First-principles data

harmonic transition-state theory on r2SCAN+rVV10//rev-vdW-DF2 gives CH3CH2CH3(ads) → CH3CH2CH2(ads) + H(ads) on clean Si-terminated ZrSi2(021), axes c < a < b (remark: the same calculation in rev-vdW-DF2 missed its lab check on barriers; the barrier may be too low, as DFT didn't follow the whole path) a log₁₀ of the forward rate constant k_f (s⁻¹) at 200 °C of -1.2, a log₁₀ of the forward rate constant k_f (s⁻¹) at 300 °C of 1.0, a log₁₀ of the forward rate constant k_f (s⁻¹) at 400 °C of 2.6, a lg(k_rev/s⁻¹) at 300 °C, site-normalised, unit coverages of -6.5 and a log10 of the reaction probability per gas-surface collision at 300 °C of -11.7.
HSE06 ΔSCF on r2SCAN+rVV10 geometries gives a surface Al atom (bonded to 5 O, and to F of the adsorbate; 1.6 Å below the adsorbate-free surface's top heavy atom) beside reacted HF (split into F (on Al) and H (on O)) on Al2O3(1-102) (α phase, hydroxylated, terminal OH: 4.1 nm⁻², bridging OH: 4.1 nm⁻²) (surface concentration Γ = 0.82 nm⁻²) (remark: its lab check passed, but had no case like this; other products may be lower) an Al 2p3/2 BE shift from the substrate signal of 0.41 eV.
r2SCAN ΔSCF predicts that a Ga atom (neighbours O at 1.82, 1.84 and 1.95 Å; H at 1.55 Å; nearest metal Ga at 3.12 Å; 1.55 Å from the defect) at an O vacancy holding one H (charge +1; as H on metal; the missing O was bonded to 3 Ga; nearest metals Ga at 1.8 Å, Ga at 2.1 Å, Ga at 2.9 Å, Ga at 3.1 Å and Ga at 3.7 Å) in a-Ga-Zn-O (cation ratio Ga:Zn = 5:1) (remark: not checked against measurements; a learned potential made the glass; includes a lasting rearrangement of the glass; without the cell's charged background, about 0.2 eV higher per unit of positive charge) has a ΔE_B(Ga 2p) with respect to the pristine-film Ga average of -0.19 eV.
PBEsol on r2SCAN geometries predicts that a Mg atom occupying a Si lattice site in trinickel silicide (Ni3Si) (space group #221) (remark: not checked against measurements) has a solution energy of Mg relative to bulk Mg and bulk Si of 1.93 eV.
PBEsol gives the band of the Al-N stretch of NH3 bonded to Al (mixed with the motion of the slab's own bonds; wag of NH2 bonded to Al; 5 modes per cell) on AlN(0001), with NH2 on three in four of the top Al atoms and NH3 on the rest (1.0 nm² cell) (remark: not checked against measurements; the slab has an unscreened polarization field; rough, from few k-points) an IR intensity per cell summed over both in-plane directions of 550 km/mol.
r2SCAN predicts that a freestanding 1.06-nm-thick (100)-oriented thin film of titanium(III) nitride (TiN) (space group #225) (thickness: 5 atomic layers, adsorbate: N (ordered, top side only), coverage: 5.6 atoms/nm²) (remark: this method missed its lab check on elements' work functions; the adsorbed layer is unstable against desorbing as molecules) has a WF (avg. of top and bottom faces) of 3.64 eV.
r2SCAN with HSE06 band edges gives a Nb atom occupying a Ga lattice site in zinc-blende gallium monophosphide (under the most favourable growth conditions for the dopant, Δμ_Nb = -1.22 eV and Δμ_Ga = -0.06 eV relative to the elemental phases) (remark: not checked against measurements) a formation energy (charge +2, Fermi level at VBM) of 1.99 eV, a formation energy (charge +1, Fermi level at VBM) of 2.08 eV, a formation energy (charge 0, Fermi level at VBM) of 2.63 eV, a formation energy (charge -1, Fermi level at VBM) of 4.76 eV and a formation energy for E_F in the middle of the band gap of 2.63 eV.
r2SCAN gives a Zn atom (bonded to 4 O; 3.11 Å from the defect) at interstitial H (charge +1; as a hydroxyl; nearest metals Zn at 2.2 Å, In at 2.5 Å, In at 2.7 Å, Zn at 2.8 Å and Zn at 2.9 Å) in a-In-Zn-O (cation ratio In:Zn = 1:2) (remark: not checked against measurements; a learned potential made the glass; without the cell's charged background, about 0.2 eV higher per unit of positive charge; with the core hole its sign may differ) an initial-state Zn 1s core-level shift (CLS) from the mean Zn binding energy in the defect-free film of -0.25 eV and an initial-state contribution to the Zn 1s binding energy shift, referenced to the same atom with no defect present of -0.07 eV.
binary-encounter-Bethe (BEB) theory on Hartree-Fock orbitals with an ωB97M-V threshold gives gaseous In(OAc) (name: (acetato)indium) (remark: this method missed its lab check) a peak electron-impact TICS of 10.8 Å².
r2SCAN predicts that N on Si's site with added H near the interface of HfO2 on Si(001) (1.8 Å into the Si from interface 1, the upper (001) face of Si against HfO2) (remark: one site in one model; includes a wider rearrangement of the stack; its depth differs with its charge; not checked against measurements) has an energy gained on binding H from an interstitial site 7.9 Å deep in the Si (positive if bound), with E_F at the Si valence-band maximum of 2.46 eV, a binding energy E_b vs. H_i located 7.9 Å into the Si (E_F at mid-gap of Si, positive = bound) of 2.46 eV and a binding energy relative to interstitial H at a depth of 7.9 Å in the Si (positive if bound) with the Fermi level at the Si conduction band minimum of 2.09 eV.
r2SCAN on r2SCAN+rVV10 geometries predicts that a surface W atom (bonded to 10 W, and to Ti of the adsorbate; level with the adsorbate-free surface's top heavy atom; one of 2 alike) beside the adsorbed product of the step TiCl2* → TiCl* + Cl* (earlier: TiCl4 dissociates at its bond to Cl, then the fragment gives Cl to the face) on bare (110)-oriented tungsten surface (surface concentration Γ = 0.88 nm⁻²) (remark: the product may have lower forms) has an initial-state Bader charge of W (no core hole) of -0.22 e and a Bader atomic charge q(W) in the core-hole final state, hole charge counted of -0.84 e.
PBEsol + defect scattering theory predicts that an added Ge atom in nickel disilicide (NiSi2) (space group #225) (occupying a Si site after displacing its Si atom) (remark: not checked against measurements; the real crystal may never be dilute in its defects; less reliable, as a host atom has left its site) has a dρ_0/dc (c → 0) of 23.9 μΩ cm per at.%.
DD-RSH-CAM gives Cr at an interstitial site in InAl3As4 (space group #215) (alloy with ordered site occupancies) (remark: a lower state may be missing; a less sure level; a charge may not be stable; this method missed its lab check on levels) a zero-phonon line energy E_ZPL for capture of an electron by the defect with charge +2 of 2.06 eV, a Franck–Condon shift for electron capture at charge +2 of 0.17 eV, a mean phonon energy ħω for electron capture at q = +2 of 35 meV, a lower bound on the electron–phonon coupling strength (Huang–Rhys S) for electron capture at defect charge +2 of 4.9, a classical NMP barrier (e⁻ capture, initial charge state +2) of 5.28 eV and a PL peak position for radiative electron capture by the +2 charge state of 1.89 eV.
HSE06 gives an O–Ti defect pair (O_i–Ti_Hf) in monoclinic hafnium(IV) oxide (space group #14) (charge +1, spin 1/2, about C1 symmetry, nucleus: O with 2 Hf at 2.05 to 2.07 Å and 1 Ti at 2.08 Å, 3.19 Å from the atom with the most spin) an a_iso(¹⁷O) of -3.83 MHz, an anisotropic part b of the ¹⁷O hyperfine interaction (A∥ = a_iso + 2b) of -2.52 MHz, a Voronoi atomic spin population ρ of 0.014 electrons, a PAW-sphere s spin population of the atom of 0.001 electrons and a l = 1 component of the spin population in the atom's PAW sphere of 0.012 electrons.
r2SCAN+rVV10 on rev-vdW-DF2 geometries gives an ordered monolayer of the phosphonic acid C18H39O3P (R-PO(OH)2 → RPO3* + H2, R = octadecyl) on bare (111)-oriented rhodium surface (4.02 molecules per square nanometre, with 1 in the computational cell) (remark: this kind of calculation missed its lab check; such changes were mostly too negative) a ΔΦ of -0.92 eV.
r2SCAN on r2SCAN+rVV10 geometries gives the reaction Ga-O + HBr → Ga-Br + H-O of one molecule with one Ga-O bond in amorphous phase of InGaZnO4 (breaking one 1.91 Å bond picked to give a low-energy product, where the target Ga has 5 bonds to O and the outgoing O has 3 to Ga, the breaking one meeting the others at 125° and 131°) (remark: the same calculation in r2SCAN+rVV10 missed its lab check on reaction energies; a learned potential made the glass; other bonds change too; the search is unsure in glasses with a metal; the molecule falls apart with no barrier; includes a lasting rearrangement of the glass) a ΔE_r with respect to the isolated gas molecule and the empty glass host (exothermic if < 0) of -0.44 eV.
r2SCAN-D4//ωB97X-D3(BJ) gives the gas-phase ligand exchange Cu(acac)2 + SiCl4 → Cu(acac)Cl + SiCl3OC(CH3)(CHC(CH3)(O)) (acac: acetylacetonate) (remark: not checked against measurements) a doublet-path TS enthalpy at 298 K, elementary step 2 of 2, from separated reactants of 34.8 kJ/mol.
transition-state theory on PBEsol with r2SCAN+rVV10's prefactor predicts that an isolated Nb adatom at a close-packed step edge of Cu(100) (remark: the same calculation in r2SCAN+rVV10 missed its lab check on barriers; the adatom is metastable, as it's lower once it enters or rearranges the surface; functionals disagree on its spin) has a single-path hop rate of a step-attached adatom along the step foot at 25 °C of 1.8e+06 s⁻¹, a single-path hop rate of a step-attached adatom along the step foot at 100 °C of 3.2e+07 s⁻¹, a single-path hop rate of a step-attached adatom along the step foot at 250 °C of 8.1e+08 s⁻¹ and a single-path hop rate of a step-attached adatom along the step foot at 400 °C of 4.9e+09 s⁻¹.
r2SCAN gives diffusion of the pair of substitutional Ag and a vacancy on Al sites along the Σ5 (310)[001] symmetric tilt grain boundary in L12 Al3Sc (remark: not checked against measurements) a point-defect segregation energy from bulk Al3Sc (negative if exothermic) of -1.54 eV.
RPBE//rev-vdW-DF2 predicts that the reaction MoO2I2(g) + 2 N2H4(g) → Mo(s) + 2 H2(g) + I2(g) + 2 N2(g) + 2 H2O(g) (remark: this method missed its lab check, putting depositions too far uphill) has an electronic energy of reaction of 0.09 eV, a ΔG at 200 °C with each gas at 1 bar of -2.96 eV, a ΔG at 300 °C with each gas at 1 bar of -3.47 eV and a ΔG at 400 °C with each gas at 1 bar of -3.99 eV.
rev-vdW-DF2//r2SCAN+rVV10 predicts that the reaction HF(g) → HF(surface, split or whole) on hydroxyl-terminated monoclinic ZrO2(001) with 7.5 bridging OH/nm², loaded with 0.9 HF/nm² (periodic surface cell, 1.07 nm² in area) (remark: not checked against measurements) has a mean reaction energy between zero coverage and this coverage of -1.34 eV.
r2SCAN predicts that a defect pair of a vanadium atom occupying a Si lattice site and a B atom occupying a C lattice site in 4H-carborundum (4H polytype, charge 0, on the C site with 4 Si at 1.89 Å and the Si site with 4 C at 1.88 to 1.89 Å, atom: C with 3 Si at 1.88 to 1.89 Å and 1 V at 1.94 Å, 1.9 Å from the defect) has a ground-state partial charge on carbon from Bader analysis of -2.40 e and a C Bader charge variation ΔQ with respect to the perfect lattice of 0.33 e.
r2SCAN gives tetragonal SnO2 (P42/mnm) doped with 5.7×10²⁰ cm⁻³ Se (1.04% of the O sites) (dopants neutral and periodically arranged, cell fixed at undoped r2SCAN, Wyckoff site symmetry m, no SOC) (remark: not checked against measurements; another form is close in energy, and other methods may prefer it) a calculated first moment of the lowest in-gap impurity band above the VBM of 0.17 eV, a calculated onset of the lowest impurity band in the gap relative to E_VBM of 0.12 eV, a calculated top of the lowest impurity-derived gap band above E_v of 0.23 eV, a fractional occupation of the lowest impurity band within the gap of 100 %, a share on Se of the lowest impurity band in the gap of 23 % and a Se-neighbor share of the lowest in-gap impurity band of 9 %.
LC-ωPBE-D3(BJ)/SMD//B3LYP-D4 predicts that the aqueous oxidation of the Ga-P bond of Ga(OH)2(H2O)-PH2 (a cluster model of GaP) by HO2⁻ (3 further explicit waters, etchant at 1 mol/L, multistep oxidation) (remark: this method missed its lab check; includes the metal's uptake of water; the metal may hold too few waters) has a G_rel of the reactant complex (RC) at 25 °C, with the infinitely separated reactants set to zero of -51.0 kJ/mol, a free energy of the first TS referenced to the isolated reactants, P-O forming, O-O breaking, 2 H transferred, T = 25 °C of 78.0 kJ/mol, a Gibbs energy of the intermediate relative to the separated reactants (with the bond whole and no new group other than water on the metal after the oxidant has split, 25 °C) of -384.6 kJ/mol and a G_rel of the second TS (Ga–P bond rupture with 2 H transfers, 25 °C, isolated reactants = 0) of -334.3 kJ/mol.